First-principles data

At the r2SCAN+rVV10 level, the band of the Ge-Si stretch of SiH3 bonded to Ge (one mode per cell) at the reacting site after the step SiH3CH3(g) → SiH3* + CH3* (at the two atoms of one dimer (bare Ge and bare Ge)) on otherwise H-terminated Si(001)-2×1 (in-plane cell area of 2.4 nm²) (remark: not checked against measurements; this method's intensities are noisy on Si and Ge, and weak ones by twofold or more; the product may have lower forms) shows an IR intensity per cell with the field normal to the surface of 0.0 km/mol.
According to rev-vdW-DF2, the band of the scissor of CH2 bonded to C and N (mixed with the antisymmetric deformation of CH3 bonded to N; the higher in wavenumber of 2 such; one mode per cell) at the reacting site before the step O-H* + O-Hf(NEtMe)3* → (O)2Hf(NEtMe)2* + HNEtMe (earlier: Hf(NEtMe)4 binds at O-H and loses NEtMe as HNEtMe) on amorphous SiO2 with 4.1 OH/nm² (in-plane cell area of 1.5 nm²) (remark: not checked against measurements; one small patch, and a learned potential made the glass) has an IR intensity per cell with the field normal to the surface of 0.2 km/mol.
At the PBEsol level, the band of the twist of NH2 bonded to two Si (mixed with the Mo-N stretch of N bonded to Mo and Si; the higher in wavenumber of 2 such; one mode per cell) at the reacting site after the step N-MoF5* + NH3 → N-MoF4(NH2)* + HF (earlier: MoF6 binds at N-H and loses F as HF; one surface proton had also moved) on β-Si3N4(0001) surface terminated with 6.0 NH2 and 6.0 NH per nm² (in-plane cell area of 1.5 nm²) (remark: not checked against measurements; the product may have lower forms) shows an IR intensity per cell with the field normal to the surface of 28 km/mol.